First-principles data

Formula	Space group	Functional	Remark	Result
Na2RhF5	No. 63	r2SCAN	-	electron effective mass along the a axis 0.27 m0; electron effective mass along [001] 21 m0
BaMn2Se3	Cmcm	r²SCAN+rVV10	-	net magnetic moment μ 0.0 μB/atom
Na2In(CO3)(PO4)	No. 11	r2SCAN	-	elastic modulus c44 11.4 GPa; elastic modulus c55 14.1 GPa; elastic modulus c66 13.1 GPa; elastic modulus c15 -8.0 GPa; elastic modulus c25 -7.1 GPa; elastic modulus c35 -12.2 GPa
CH2N5Rb	No. 62	r²SCAN+rVV10	-	E_f -0.2 eV/atom
K3AgZr2Se6	C2/m	HSE06	-	calculated band-gap energy 2.0 eV
TlHoSe2	R-3m	HSE06	4f levels left out	calculated band-gap energy 1.7 eV
Zr4GeN2	No. 63	r2SCAN	-	C_abs/V of a small sphere in water (400–700 nm) 18 μm²/μm³; C_abs/V of a small sphere in water (700–1350 nm) 5.1 μm²/μm³
BaLaON	No. 26	r2SCAN	-	G 13.4 GPa; Young's modulus 37.4 GPa; Poisson's ratio σ 0.39; mass density 5.41 g/cc; bulk modulus 49.8 GPa; universal anisotropy factor AU 3.5
W7Mo5	Cmmm	r2SCAN	-	number of 5d electrons per tungsten atom in filled states 4.9; centre of gravity of the occupied W 5d states with respect to the Fermi energy -3.18 eV; number of 4d electrons per molybdenum atom in filled states 5.2; centre of gravity of the occupied Mo 4d states with respect to the Fermi energy -3.06 eV
CePS4	No. 142	r2SCAN	-	principal component of the electric field gradient at the phosphorus site 0.18 ×10²¹ V/m²; phosphorus electric field gradient (EFG) asymmetry parameter 0.73
V9Ir	No. 12	r2SCAN	-	imaginary part of the interband dielectric function at 3 eV 25; imaginary part of the interband dielectric function at 5 eV 8.9
La2In2Ga	No. 12	r2SCAN	-	plasma frequency 2.07 eV; √⟨v_F²⟩ 2.78 ×10⁵ m/s; ρ·λ 34.8 ×10⁻¹⁶ Ω m²; ħω_p,min 1.82 eV; maximum plasma frequency 2.28 eV; ρλ product along the best axis 27.2 ×10⁻¹⁶ Ω m²
YMg11Pt	No. 12	r2SCAN	-	imaginary part of the interband dielectric function at 0.5 eV 104; imaginary part of the interband dielectric function at 0.75 eV 64; imaginary part of the interband dielectric function at 1 eV 42; imaginary part of the interband dielectric function at 1.25 eV 30; imaginary part of the interband dielectric function at 1.5 eV 27; imaginary part of the interband dielectric function at 2 eV 18
Ba2CoPtN	No. 123	r2SCAN	-	number of 5p electrons per barium atom in filled states 6.0; centre of gravity of the occupied Ba 5p states with respect to the Fermi energy -13.15 eV; number of 3d electrons per cobalt atom in filled states 7.6; centre of gravity of the occupied Co 3d states with respect to the Fermi energy -1.82 eV; number of 5d electrons per platinum atom in filled states 9.5; centre of gravity of the occupied Pt 5d states with respect to the Fermi energy -1.90 eV
AgAsS2O8	R-3	r2SCAN	-	number of 3p electrons per sulfur atom in filled states 1.2; occupied S 3p band centre relative to the VBM -6.82 eV; number of 2p electrons per oxygen atom in filled states 4.8; occupied O 2p band centre relative to the VBM -3.71 eV
C18H8S6	No. 14	r²SCAN+rVV10	-	average Bader volume of C 10.5 Å³; average Bader volume of H 6.5 Å³; average Bader volume of S 25.2 Å³
NbMn4Fe	No. 216	r2SCAN	-	Nb-4d N(EF) per eV per Nb atom 0.45; Mn-3d N(EF) per eV per Mn atom 0.53; Fe-3d N(EF) per eV per Fe atom 1.02
Cr3SeI4Cl3	No. 156	r²SCAN+U+rVV10	-	depth of the other spin channel's band edge below the valence band maximum 0.10 eV; spin splitting between the conduction band edges 1.32 eV
Hf3Co2Ni	No. 65	r2SCAN	-	minimum hafnium–cobalt bond distance d_min 2.74 Å; minimum hafnium–nickel bond distance d_min 2.74 Å
LaRh2Sb	No. 62	r2SCAN	-	electronic density of states N(EF) with SO coupling 0.49 per eV per atom
CsHS3	No. 4	r²SCAN+rVV10	-	ΔE_hull 29 meV per atom; cohesive energy (E_coh) 3.04 eV/atom; mass density 2.87 g/cc
SrIrIn6	No. 51	r2SCAN	-	minimum iridium–indium bond distance d_min 2.62 Å; distance between nearest indium atoms 3.02 Å; minimum strontium–indium bond distance d_min 3.27 Å
C16H12CdCl2N4O2	No. 15	r²SCAN+rVV10	-	principal component of the electric field gradient at the cadmium site 1.32 ×10²¹ V/m²; cadmium electric field gradient (EFG) asymmetry parameter 0.54; principal component of the electric field gradient at the oxygen site -13.5 ×10²¹ V/m²; oxygen electric field gradient (EFG) asymmetry parameter 0.48; size of the O NMR quadrupolar coupling CQ 8.34 MHz; max. NQR freq. (O) 2.40 MHz
C6H16F6N2OTi	P-1	r²SCAN+rVV10 shifted to the HSE06 gap	-	refractive index in the long-wavelength limit 1.56; electronic dielectric constant 2.43; real part of the complex refractive index at 589 nm 1.57; Δn (long-wavelength limit) 0.007; 589 nm birefringence 0.008; Abbe no. 67
Sr3ZnRhO6	R-3c	r2SCAN	-	size of the O NMR quadrupolar coupling CQ 3.95 MHz; max. NQR freq. (O) 1.13 MHz
Ruddlesden-Popper Ba2ZrO4	No. 139	GW (G0W0 from r²SCAN)	-	calculated smallest direct band-gap energy Eg,dir 5.38 eV; VBM quasiparticle weight Z 0.76; quasiparticle weight at the conduction band minimum 0.82; calculated band gap including spin-orbit coupling 5.20 eV; calculated minimum direct band gap with spin-orbit coupling 5.36 eV
Hf3Ni2Cu3	No. 189	r2SCAN	-	electronic density of states N(EF) with SO coupling 0.54 per eV per atom; cohesive energy per atom with spin-orbit coupling (SOC) 5.14 eV/atom
Ag4B9Se9	P-1	r2SCAN	-	number of 4d electrons per silver atom in filled states 9.9; occupied Ag 4d band centre relative to the VBM -3.62 eV; number of 2p electrons per boron atom in filled states 2.4; number of 4p electrons per selenium atom in filled states 4.3; occupied Se 4p band centre relative to the VBM -3.19 eV
FrRbH2	No. 123	r²SCAN+rVV10	-	number of 4p electrons per rubidium atom in filled states 6.0; occupied Rb 4p band centre relative to the VBM -11.39 eV; number of 1s electrons per hydrogen atom in filled states 1.6; occupied H 1s band centre relative to the VBM -0.89 eV
U4Tc7Ge6	No. 229	r2SCAN	-	average Bader volume of U 18.7 Å³; average Bader volume of Tc 16.6 Å³; average Bader volume of Ge 16.2 Å³
Sc2ZrAgO	No. 123	r2SCAN	-	number of 2p electrons per oxygen atom in filled states 4.9; centre of gravity of the occupied O 2p states with respect to the Fermi energy -7.23 eV
MnRuSi2	P4/mmm	r2SCAN	-	G 107 GPa; Young's modulus 281 GPa; Poisson's ratio σ 0.32; mass density 7.67 g/cc; bulk modulus 259 GPa; universal anisotropy factor AU 0.40